DFT results

- Cu2CrInO4 [C2/m, no. 12]: AM05+U (remark: not the ground state) largest spin moment on one atom 3.052 μB
- RbRuF6 (rubidium hexafluororuthenate(V)) [R-3m, no. 166]: SCAN largest spin moment on one atom 2.182 μB
- BaVF6 [R-3m]: optB86b-vdW largest spin moment on one atom 0.934 μB
- RuHCl6 [C2/m, no. 12], at a pressure of 2 GPa: v2-sregTM largest spin moment on one atom 1.658 μB
- NaFeO3 [R-3c, no. 167], lattice fixed to that of NaRuO3: DFT-PBEsol largest spin moment on one atom 2.204 μB
- NaGdSe2 [R-3m], -0.8% biaxial strain in the (0001) plane: mTASK largest spin moment on one atom 6.804 μB
- Nd2PSb [P4/mmm]: HSE06+SOC (remark: not the ground state) largest spin moment on one atom 2.806 μB, largest orbital moment on one atom, in size 2.617 μB
- wurtzite manganese(II) telluride [P6_3mc, no. 186]: DFT-HSE06 (remark: not the ground state) largest spin moment on one atom 4.716 μB [experimental value: MnTe (NiAs type, P63/mmc): ordered moment 5 μB (for Mn)]